DFT results

- InGaSeTe, two-dimensional structure, two monolayers in the same orientation, selenium above tellurium: HSE06@PBE (remark: doubtful) ionization potential 5.3 eV
- SbGaSe₂S, two-dimensional structure, two monolayers in the same orientation, selenium above selenium: PBE+D3(BJ) (remark: doubtful) ionization potential 5.3 eV
- GeSe, sheet, two layers, turned 180°, Ge over Ge: HSE06@PBE (remark: doubtful) ionization potential 5.9 eV
- ordered GaSe₀.₅S₀.₅, two-dimensional structure, bilayer, 180° twist, S above a hollow site: rSCAN (remark: doubtful) ionization potential 5.8 eV
- GaS, two-dimensional structure, two monolayers in the same orientation, sulfur above sulfur: LDA+SOC ionization potential 6.2 eV
- MoSTe, two-dimensional structure, bilayer, 180° twist, S above a hollow site: HSEsol (remark: doubtful) ionization potential 3.7 eV
- PbBr₂, two-dimensional structure, bilayer, 0° twist, Br over deeper-lying Br: rev-vdW-DF2 ionization potential 7.1 eV
- PtS₂, two-dimensional structure, bilayer, 180° twist, S above subsurface S: HSE06@PBE (remark: doubtful) ionization potential 6.3 eV
- MoSeTe, two-dimensional structure, two monolayers in the same orientation, tellurium above selenium: DFT-r2SCAN (remark: doubtful) ionization potential 5.7 eV
- WS₂, two-dimensional structure, 180°-twisted bilayer, S-on-S stacking: r2SCAN+rVV10 ionization potential 5.7 eV
- ScSbSeTe2, sheet: DFT (LDA) (remark: doubtful) ionization potential 5.9 eV
- GaTe, two-dimensional structure, two monolayers in the same orientation, tellurium above tellurium: DFT (LDA) ionization potential 5.3 eV